Simulation summary

formula	space group	case	theory	remark	result
tetragonal Cr2MnV(100) surface	I4/mmm, No. 139	10.0 Å thick film	DFT (r2SCAN)	doubtful: it includes the strain energy of another functional's geometry	E_surf 3.39 J/m^2
trigonal Al6CoCu2Ir	P3m1, No. 156	neutral cobalt-on-aluminum antisite defect (next to 6 Al, 3 Co and 3 Cu), 40-atom simulation cell	DFT (PBEsol)	-	mean density of states in a window of roughly ±0.4 eV centred on E_F 0.359 states/eV per atom; spin polarisation near the Fermi level -15.11 %; highest spin magnetic moment among all atomic sites 1.630 μB